formula & symmetry & system & method & remark & substitution energy [eV] \\
\hline
CuAu-ordered CuAlS$_2$ & - & Zn$_{\mathrm{Cu}}$ center, 1 in 16 & hybrid DFT (HSE06) & doubtful: it includes the strain energy of another functional's geometry & 1.6 \\
antiperovskite Rb$_3$AuO & Pm-3m, No. 221 & N$_{\mathrm{O}}$ center, 1 in 7 & optB88-vdW & doubtful: it includes the strain energy of another functional's geometry & 4.8 \\
tetragonal MgRh$_3$In$_2$ & P4/mmm, No. 123 & Cd$_{\mathrm{In}}$ center, 1 in 8 & MACE-MPA-0 (machine-learned potential) & - & 0.7 \\
orthorhombic Hf$_4$SiN$_2$ & Cmcm, No. 63 & Al$_{\mathrm{Si}}$ center, 1 in 4 & rev-vdW-DF2 & doubtful: it includes the strain energy of another functional's geometry & 1.0 \\
orthorhombic TaB & Cmcm, No. 63 & Zr$_{\mathrm{Ta}}$ center, 1 in 14 & DFT (r2SCAN) & - & 0.3 \\
tetragonal AgGaS$_2$ & - & W$_{\mathrm{Ga}}$ center, 1 in 10 & DFT-PBEsol & - & 2.9 \\
CuZn3InS5 & P1 & Si substituting for In (site 1 of 2), 1 in 4 & PET-OMat-S (machine-learned potential) & - & 1.0 \\
kesterite Cu2ZnGeS4 & I-4 & Ta substituting for Cu (site 1 of 2), 1 in 10 & AM05 & doubtful: it includes the strain energy of another functional's geometry & 1.7 \\
rhombohedral LaGaO$_3$ & R-3c, No. 167 & Ge$_{\mathrm{Ga}}$ center, 1 in 6 & DFT (LDA) & doubtful: it includes the strain energy of another functional's geometry & 2.4 \\
ZrW2O8 & Pmn21 & Se substituting for O (site 4 of 6), 1 in 32 & DFT (r2SCAN) & - & 2.9 \\
B2 RuAl & Pm-3m, No. 221 & Pd$_{\mathrm{Ru}}$ center, 1 in 16 & optB86b-vdW & doubtful: it includes the strain energy of another functional's geometry & -1.0 \\
Cr2GaC MAX phase & P63/mmc & Sc substituting for Cr, 1 in 16 & MACE-MPA-0 (machine-learned potential) & - & -0.8 \\